- CdHg3STe3 [Pmm2, No. 25]: PBE V/N 34.1 Å³/atom
- Sr2ZrSnO6 [I4/m, No. 87]: PBE0@PBE calculated smallest direct gap 6.795 eV
- ordered GaTe0.5Se0.5 [P-6m2, No. 187]: SevenNet-0+D3(BJ) (machine-learned potential) isotropic shear modulus μ (Hill approximation) 11.92 GPa, E_VRH 31.12 GPa, C11 60.91 GPa, C12 27.38 GPa, C13 11.48 GPa, C33 33.72 GPa
- WMoO5 [Amm2, No. 38], -1.5% biaxial strain in the (100) plane: MACE-MPA-0 (machine-learned potential) V/N 13.9 Å³/atom
- bismuth monoselenide [Fm-3m, No. 225]: PBE+D3(BJ) density ρ 8.522 g cm⁻³, mean nearest-neighbor separation 3.038 Å, a 6.077 Å, minimum distance from Bi to any other atom 3.038 Å; vs expt.: a = 5.99 Å (halite, 298 K); BiSe (P-3m1): density 7.98 g/cm³
- Sc2InAlO6 [P-6m2, No. 187], at 16 GPa: HSE06 calculated energy band gap 4.71 eV
- hexagonal-diamond germanium [P6_3/mmc, No. 194]: HSE06 calculated energy band gap 0.40 eV
- SnSbBr [P3m1, No. 156]: PET-MAD-S 1.6 (machine-learned potential) (remark: doubtful: it includes the strain energy of another functional's geometry) ΔEf -0.16 eV atom⁻¹
- Mg3SSeTe [P3m1, No. 156]: SevenNet-0 (machine-learned potential) B0 44 GPa
- GaAlSb2 [Cm]: r2SCAN+rVV10 calculated energy band gap 0.66 eV
- NbSn3S8 [R-3m, No. 166]: MACE-MPA-0 (machine-learned potential) ΔEf -0.51 eV atom⁻¹
- InGa2AlSb4 [Cm, No. 8]: PET-OMat-S (machine-learned potential) (remark: without LO-TO splitting) highest phonon wavenumber at q = 0 (without LO–TO splitting) 298 cm-1
- C40 HfSn2, +1.2% biaxial strain in the (0001) plane: r2SCAN+SOC calculated energy band gap 0.00 eV
- barium aluminum tantalate [Fm-3m, No. 225], started as C2/m: r2SCAN+D3(BJ) isotropic shear modulus μ (Hill approximation) 109.4 GPa, E_VRH 273.4 GPa, C11 280.1 GPa, C12 133.2 GPa, C44 142.9 GPa
- NaAlTe2 [I4/mcm, No. 140], +3% uniaxial strain along [100]: PBE+D4 (remark: doubtful) directional harmonic mean hole mass ⟨1/mh*⟩⁻¹ 0.662 m0
- InScAl2N4 [P3m1]: r²SCAN V/N 12.7 Å³/atom
- Li [Im-3m]: PBEsol electronic density of states near the Fermi level (within about 0.2 eV) 0.474 states/eV per atom, average band velocity magnitude at EF 8.413 10⁵ m/s
- thortveitite-type manganese pyrophosphate: LDA net spin moment 0.91 Bohr magnetons per atom
- CdHg2SeTe2 [P3m1, No. 156], +5.4% shear strain between [1-100] and [11-20]: PBE minimum optical phonon frequency ω_min at the Γ point (imaginary modes negative) 19.76 cm-1
- Hf2MoCN2 [P3m1, No. 156], -1.5% biaxial strain in the (0001) plane: PBE+rVV10L electronic density of states near the Fermi level (within about 0.2 eV) 0.342 states/eV per atom, energy relative to the unstrained structure 7.365 meV/atom, avg. in-plane stress (+ = tension) -6.929 GPa
- PbAs2O6 [P-31m, No. 162]: PBE density ρ 6.309 g cm⁻³, mean nearest-neighbor separation 1.952 Å, a 4.976 Å, cell length c 5.562 Å, mean distance between the lead site and the 6 closest atoms 2.577 Å; vs expt.: density 6.42 g/cm³ (288 K, specific gravity 15/15 C, crystalline salt), a = 4.87, c = 5.49 Å (PbSb2O6 type)
- InAlMgO4 [R3m, No. 160]: HSE06 calculated smallest direct gap 4.502 eV
- Li2RhGa [F-43m, No. 216], -1.5% biaxial strain in the (001) plane: LDA electronic density of states near the Fermi level (within about 0.2 eV) 0.323 states/eV per atom, average band velocity magnitude at EF 7.798 10⁵ m/s
- Zr3Si3N8 [P-6, No. 174]: r²SCAN density ρ 4.095 g cm⁻³, mean nearest-neighbor separation 1.831 Å, a 8.356 Å, cell length c 3.152 Å, mean distance between the zirconium site and the 4 closest atoms 2.042 Å
- W2IrNi [Pmmm, No. 47]: r²SCAN V/N 14.1 Å³/atom
- PbHgS2 [P3m1]: r²SCAN V/N 30.5 Å³/atom
- W2CGe [P6_3/mmc, No. 194]: MACE-MPA-0 (machine-learned potential) minimum optical phonon frequency ω_min at the Γ point (imaginary modes negative) 46.60 cm-1
- Mo2SSe3 [P3m1], +2% biaxial strain in the (0001) plane: HSE06@PBE calculated smallest direct gap 1.467 eV
- TaNbAsP [Imm2, No. 44], +1.5% biaxial strain in the (001) plane, other dimensions held: r²SCAN (remark: doubtful: the average over energy may be far from the value at the Fermi level itself, and can even change the other way) electronic density of states near the Fermi level (within about 0.2 eV) 0.158 states/eV per atom
- CaRu2P2 [I4/mmm], on the lattice of CaFe2P2: PBEsol ρλ figure of merit for c-axis transport 8.764 10⁻¹⁶ Ω m²
- Li2Ag3In3 [Cm, No. 8]: PET-OMAD-S (machine-learned potential) minimum optical phonon frequency ω_min at the Γ point (imaginary modes negative) 49.27 cm-1
- V2CO2, sheet: PBE+SOC work function Φ 6.57 eV